Simulation summary

ferroelectric LiO3Ta [R3c], Ba at the Ta position (Ba_Ta) by G0W0 from r2SCAN + r2SCAN relaxation energies (remark: the host's gap is unsure; the carriers probably lie mostly on the host's atoms; not converged with the cell's size; not checked against measurements) → transition level above valence band (+3/+1) 1.62 eV
interfacial Mn at coincident Mo(110)/Ti(0001), solute coverage 1 atom per 1.05 nm², 15:14 coincidence cell, 0.4° rotation, Ti strained 1.4% and -0.6% by RPBE (remark: the same calculation in r2SCAN missed its lab check; an idealized interface, with no sites tried inside the Ti; the partner has distorted; the host has moments that may be an artifact) → Rice-Wang change in the work of separation per solute atom (negative if embrittling) (solute on the Mo fracture surface) 0.80 eV
an extra Co atom in amorphous GeS2, charge -1, Fermi level at mid-gap, mean over cells' lowest sites by DD-PBE0 on r2SCAN geometries (remark: not checked against measurements; a learned potential made the glass; the guest binds to a flaw of the glass in some cells) → solution energy (against a free Co atom) -3.85 eV
amorphous In-Ga mixed oxide with a molar In-to-Ga ratio of 1:5, O atom (bonded to 1 In and 2 Ga; 2.64 Å from the defect) at an O vacancy with one H 2.8 Å away (charge -1; as H on metal; the missing O was bonded to 3 Ga; the metals nearest to the vacant site are Ga at 1.5 Å, Ga at 1.7 Å, Ga at 2.2 Å, Ga at 3.2 Å and Ga at 3.3 Å) by DFT-r2SCAN (remark: such values missed their lab check; a learned potential made the glass; metals trap two of the electrons, and in HSE06 such forms are almost never as stable as charge +1) → quadrupole coupling C_Q of ¹⁷O 4.70 MHz, field-gradient asymmetry η 0.85
F adsorbed on clean HfN(100), coverage 2.5 nm⁻², cell area 0.81 nm² by rev-vdW-DF2//r2SCAN+rVV10 → work function 4.04 eV, change in work function from the unmodified surface 1.20 eV
rutile TiO2 with 2 Ti replaced by Ga and 1 by Mo in a supercell of 16 formula units, lowest-energy arrangement identified, zero stress, space group Cm (No. 8) by DD-PBE0 on r2SCAN+rVV10 geometries (remark: not checked against measurements) → theoretical band gap 2.8 eV
wurtzite AlN [P63mc], interstitial N, net spin 0 μB at charge +3 and 1 μB at charge +2 by HISS (remark: the carrier changes its orbital on the way; such barriers missed their lab check, and real ones can be far lower) → classical capture barrier from the configuration-coordinate curves (hole capture at charge +2) 0.34 eV, Marcus capture barrier (hole capture at charge +2) 0.22 eV
amorphous indium gallium zinc oxide with an atomic ratio of In:Ga:Zn = 5:1:6, O atom (bonded to 1 In and 2 Zn; to 1 In and 3 Zn without the defect; 2.59 Å from the defect) at an O vacancy holding two H (charge 0; as one H on metal and a hydroxyl; the missing O was bonded to 2 In and 1 Ga; nearest metals Ga at 1.9 Å, In at 2.3 Å, In at 2.5 Å, Zn at 3.2 Å and Zn at 3.8 Å) by DFT-r2SCAN (remark: not checked against measurements; a learned potential made the glass; it may ionize in a larger cell; with the core hole its sign may differ) → initial-state O 1s binding-energy shift (relative to its element's mean in the defect-free film) 0.15 eV, initial-state O 1s binding-energy shift (relative to the same atom without the defect) 0.24 eV
α-cristobalite SiO2(101) slab bearing 4.9 single silanols (≡Si-OH) per square nanometer of surface, band of the bend of OH bonded to Hf and Si (one mode per cell) at the reacting site before the step O-HfBr3* + H → O-HfBr2* + HBr (earlier: HfBr4 binds at O-H and loses Br as HBr), simulation cell of 1.6 nm² by DFT-PBEsol (remark: not checked against measurements) → infrared intensity (per cell, field normal to the surface) 110 km/mol
Se-substituted InN (P63mc, N-site dopant fraction 2.78%, dopant density 8.9×10²⁰ cm⁻³), periodic dopants in charge state q = 0, undoped lattice parameters from r2SCAN, w/o SOC by TASK on r2SCAN geometries (remark: the same calculation in HSE06 missed its lab check) → theoretical change in the band gap (undoped host with as many electrons in jellium) -0.047 eV, rise of the absorption edge (undoped host with as many electrons in jellium) 1.662 eV, optical effective mass (undoped host with as many electrons in jellium) 0.391 m_e, unscreened plasma energy (undoped host with as many electrons in jellium) 1.77 eV
hydrolysis of the B-O bond in B(OH)2-OSi(OH)3 (a borosilicate glass cluster model) by water in aqueous solution, +4 explicit H2O, pure H2O, associative, not the lowest path found by ωB97M-V/C-PCM//B3LYP-D4 (remark: this method missed its lab check) → Gibbs energy barrier at 25 °C (largest rise from the reactants or any minimum reached first) 62.1 kJ/mol
vitreous Ta3N5, reaction Ta-N + H2S → Ta-SH + H-N of one molecule with one Ta-N bond, one representative scissile bond (2.09 Å), attacked Ta centre bound to 5 N, leaving-group N bound to 4 Ta at 97°, 99° and 148° to the scissile bond by r2SCAN+rVV10 (remark: a learned potential made the glass; other bonds change too; the attacked bond doesn't fully break) → zero-point correction to the transition-state energy (relative to the free gas and the empty glass) 0.10 eV, zero-point correction to the reaction energy (from the free gas and the empty glass) 0.17 eV
amorphous Ga-Zn mixed oxide with a molar Ga-to-Zn ratio of 2:1, O atom (bonded to 2 Ga and 1 Zn; 1.80 Å from the defect) at interstitial H (charge +1; as a hydroxyl; nearest metals Ga at 2.4 Å, Zn at 2.5 Å, Ga at 2.6 Å, Ga at 3.0 Å and Ga at 3.1 Å) by HSE06 on r2SCAN geometries (remark: such values missed their lab check; a learned potential made the glass) → quadrupole coupling C_Q of ¹⁷O 4.28 MHz
InSb:S (F-43m, N_S = 9.0×10²⁰ cm⁻³, 6.25% of Sb sites), regular array of uncharged dopant atoms, r2SCAN+rVV10-optimized cell of the undoped host, spin-orbit effects omitted by TASK on r2SCAN geometries (remark: not checked against measurements) → dopant scattering potential for electrons (rms matrix element times cell volume, between states 0.96 Å⁻¹ apart and 0.72 eV from the band edge) 97 eV Å³
amorphous In-Zn mixed oxide with a molar In-to-Zn ratio of 5:1, O atom (of a hydroxyl; neighbours In at 2.19 Å (which has 5 O), In at 2.22 Å (6 O), In at 2.44 Å (6 O); H at 0.984 Å; 0.98 Å from the defect) at interstitial H (charge -1; as a hydroxyl; nearest metals In at 2.5 Å, In at 2.6 Å, In at 2.6 Å, In at 2.8 Å and In at 2.9 Å) by LAK on r2SCAN geometries (remark: such values missed their lab check; a learned potential made the glass; it may ionize in a larger cell; metals trap two of the electrons, and in HSE06 such forms are almost never as stable as charge +1) → quadrupole coupling C_Q of ¹⁷O -4.69 MHz, field-gradient asymmetry η 0.39
vitreous TiSi2O6, reaction Si-O + H2O → Si-OH + H-O of one molecule with one Si-O bond, for one representative 1.61 Å Si–O bond, attacked Si coordinated by 4 O, leaving O by 2 Si, Si–O–Si angle 155° by r2SCAN+rVV10 (remark: not checked against measurements; a learned potential made the glass; other bonds change too; the search is unsure in glasses with a metal) → energy of the molecule beside the bond before it reacts (relative to the free gas and the empty glass) -0.60 eV
H3PO4-mediated Si–O bond scission in the SiO2 model cluster Si(OH)3-OSi(OH)3 in water, with 4 extra explicit water molecules and 1 M etchant, via an associative route by PBE0-D3(BJ)/SMD//B3LYP-D4 (remark: this method missed its lab check; the change with temperature is unreliable) → log10 of the Eyring rate per bond in s⁻¹ (80 °C, 1 mol/L of etchant) 1.6, log10 of the Eyring rate per bond in s⁻¹ (160 °C, 1 mol/L of etchant) 1.4
CW [P-6m2], WC prototype, [2-1-10] compression, all other stresses zero by DFT-r2SCAN (remark: the structure may change to another form before the highest stress; past the first instability in r2SCAN) → stiffness of the softest long-wavelength acoustic wave (at 22% compressive strain) -21.7 GPa, stiffness of the softest long-wavelength acoustic wave (at 23% compressive strain) -48.6 GPa, stiffness of the softest long-wavelength acoustic wave (at 24% compressive strain) -62.6 GPa, stiffness of the softest long-wavelength acoustic wave (at 26% compressive strain) -86.3 GPa, stiffness of the softest long-wavelength acoustic wave (at 30% compressive strain) -299.8 GPa
amorphous Ga-Zn mixed oxide with a molar Ga-to-Zn ratio of 1:2, Ga atom (neighbours O at 1.82, 1.83 and 1.86 Å; nearest metal Zn at 2.98 Å; 1.74 Å from the defect) with the most spin in its sphere at an O vacancy (charge +1; the missing O was bonded to 3 Ga and 1 Zn; nearest metals Ga at 1.7 Å, Ga at 1.9 Å, Ga at 2.3 Å, Zn at 2.4 Å and Ga at 3.1 Å) by HSE06 on r2SCAN geometries (remark: a learned potential made the glass; this form is never the stable one in HSE06) → net s spin on the atom (in its PAW sphere) 0.044 electrons, net p spin on the atom (in its PAW sphere) 0.080 electrons, net d spin on the atom (in its PAW sphere) 0.014 electrons
Al2O3-covered Al0.25Ga0.75N(0001), N atom (bonded to 2 Al at 1.89 to 1.90 Å and 2 Ga at 1.96 to 1.97 Å; 3.2 Å from the defect's centre; 4.1 Å into the Al0.25Ga0.75N from the interface at the Ga face (0001) of Al0.25Ga0.75N) at an N vacancy (charge 0; spin moment 1 μB; 4.0 Å into the Al0.25Ga0.75N from the interface at the Ga face (0001) of Al0.25Ga0.75N) in a stack by PBEsol ΔSCF on HSE06 geometries (remark: atoms' shifts narrowly missed their lab check; one small model of the interface; the glass has partly ordered) → initial-state part of the N 1s shift (relative to the mean line inside the Al0.25Ga0.75N without the defect) -0.26 eV, final-state (screening) part of the N 1s shift (relative to the mean line inside the Al0.25Ga0.75N without the defect) -0.04 eV
monoclinic O2Zr, Sc at the Zr position paired with Cl at the O position (Sc_Zr–Cl_O), charge +2, on the O site with 3 Zr at 2.05 to 2.16 Å, atom: Cl with 2 O at 1.73 to 2.25 Å, 1 Sc at 2.45 Å and 4 Zr at 2.69 to 3.25 Å, part of the defect by PBEsol ΔSCF on r2SCAN geometries (remark: such values missed their lab check, which had only other elements) → core-level Cl 2p binding-energy shift (relative to Cl on O's site at charge +1) 1.88 eV
In_P point defect near the interface of a coherent In0.5Ga0.5As epilayer on InP(001), d = 2.1 Å from interface 1 into InP, NN: 4 In by DFT-r2SCAN (remark: one site in one model; the same calculation in HSE06 missed its lab check) → effective correlation energy U (charge +1) 0.26 eV, effective correlation energy U (charge 0) 0.29 eV, effective correlation energy U (charge -1) 0.42 eV
gas-phase dissociative electron attachment e⁻ + HfCp(OMe) → HfCp⁻ + OCH3 by CCSD(T)//ωB97X-D3(BJ) (remark: not checked against measurements; spin-contaminated) → thermochemical threshold energy at 0 K 4.85 eV
a shorted capacitor of polar (Pca21) ZrO2 (001) between W(110) electrodes, 8 cation planes thick, bcc W strained to fit the film, abrupt single-domain model, polarization counted from cubic fluorite, with 1/2 O removed and 1/2 F added for each outermost cation at its top interface, polarized toward the top interface by TASK on r2SCAN+rVV10 geometries (remark: not checked against measurements) → out-of-plane electric field in the film (negative if it opposes the polarization) -0.1 MV/cm
a bilayer of MoSSe (Se-Mo-S from the bottom) on MoSSe (S-Mo-Se from the bottom) in AbA AbA stacking, at +4% biaxial strain, sites lettered from the bottom, anions in capitals by HSE06-D3(BJ) on r2SCAN+rVV10 geometries (remark: not checked against measurements; sensitive to the layer spacing, which this method didn't relax) → energy relative to AbA BcB stacking 136.56 meV per unit cell
clean GaAs(001)-c(4×4)β, neutral S atom on As's site, 1.28 nm² cell by r2SCAN+rVV10 (remark: this method missed its lab check; may include the trapping of the dopant's carrier) → segregation energy from the eighth atomic layer to the top atomic layer (negative if favourable) 0.16 eV, segregation energy from the eighth atomic layer to the fourth atomic layer (negative if favourable) -0.57 eV, segregation energy from the eighth atomic layer to the sixth atomic layer (negative if favourable) -0.13 eV
the gas-phase dissociative ionization e⁻ + YCl2(NMe2) → YCl(NMe2) + Cl⁺ + 2 e⁻ by B2GP-PLYP-D3(BJ)//ωB97X-D3(BJ) (remark: not checked against measurements) → thermochemical threshold energy at 0 K 18.27 eV
HfO4Zr [Pc], Sc at the Hf position paired with F at the O position (Sc_Hf–F_O), polar orthorhombic phase, Hf and Zr in alternate (001) planes, charge -1, spin 1/2, on the O site with 2 Hf and 1 Zr at a mean 2.11 Å, about C1 symmetry, nucleus: Zr with 7 O at 2.02 to 2.30 Å, 3.52 Å from the atom with the most spin by PBEsol on HSE06 geometries → net spin on the atom (in its Voronoi cell) 0.007 electrons
cleavage of the Ge–Ge bond in GeH2(GeH3)-GeH3 (Ge cluster model) by F⁻ in aqueous solution, 1 explicit waters beyond the reactants, c(etchant) = 1 mol/L, direct, no adduct by ωB97M-V/C-PCM//B3LYP-D4 (remark: this method missed its lab check; the change with temperature is unreliable; with so few waters the barrier may be far off; ωB97M-V's barriers for Ge and SiGe are far above those from measured etch rates) → log10 of the Eyring rate per bond in s⁻¹ (80 °C, 1 mol/L of etchant) -4.8
Ru [P63/mmc], cleavage through a sheet of Al on Ru sites in the (0001) plane, 15.79 Al per nm² or 1 per primitive cell of the plane, neutral cell, cut between atomic planes 2.13 Å apart by r2SCAN+rVV10 on r2SCAN geometries (remark: not checked against measurements) → relaxed work of separation (both faces together) 5.68 J/m²
clean wurtzite ZnO(10-10) surface, etch step *OH + *OH → *O + H2O(g) (H2O forming from OH and a neighbouring OH; once the site has reacted with 2 HBr), in-plane cell area of 1.34 nm² by HSE06-D3(BJ)//r2SCAN+rVV10 (remark: not checked against measurements; includes a rearrangement after desorption) → desorption energy of the gaseous product 0.92 eV
W_ad on free-standing 1L 2H-WSe2 at ε_biax = −2% by dielectric-dependent range-separated hybrid r2SCAN (remark: a charge is only barely stable) → most stable charge with Fermi level in mid gap 0.00 e, highest stable charge 1 e, lowest stable charge -1 e